Simulation summary

Compound  Symmetry  System  Functional  Remark  Anisotropic component (A∥ − A_iso)/2 of the ⁹¹Zr hyperfine tensor [MHz]
monoclinic ZrO2  P21/c  C on O's site next to C on O's site, charge -1, spin 1/2, on the O site with 4 Zr at a mean 2.21 Å and the O site with 3 Zr at a mean 2.09 Å, about C1 symmetry, nucleus: Zr with 6 O at 2.11 to 2.21 Å and 1 C at 2.41 Å, 2.95 Å from the atom with the most spin  r2SCAN on HSE06 geometries  hardly checked against measurements for such a metal; this charge is never the stable one; the orbital term is left out, and may be large; the isotropic part lacks core polarization; in a test radical the isotropic part was over 25% off the all-electron value  -5.90
HfZrO4  Pc, no. 7  (Ga_Hf + W_Hf) complex, polar orthorhombic phase, Hf and Zr in alternate (001) planes, charge -1, spin 1, about C1 symmetry, nucleus: Zr with 7 O at 2.08 to 2.29 Å, 3.38 Å from the atom with the most spin  hybrid DFT (HSE06)  hardly checked against measurements for such a metal; the isotropic part lacks core polarization  -0.53